a-SiO2 (4.1 OH/nm²), tetrakis(dimethylamido)hafnium adsorbed on a full inhibitor layer of 1,2,4-triazole (bound by triazole + OH* → C2H2N3* + H2O; 3.4 per nm²), less one molecule per cell,, supercell area of 1.45 nm² / r²SCAN+rVV10 (remark: one patch of a glass that a learned potential made; the slab has a lower form) / shortest distance from the molecule's Hf to an inhibitor's N 2.54 angstrom / z-position of the precursor Hf relative to the top heavy atom of the undisturbed layer 0.6 angstrom / net QTAIM (Bader) charge of the adsorbed species 0.02 e